DFT results

| Formula | Symmetry | System | Method | me* [m_0] |
|---|---|---|---|---|
| trigonal ordered Hg0.25Zn0.75S0.875Se0.125 | P3m1 | under biaxial strain of +2% in the (11-20) plane | DFT (PBE) | 0.10 |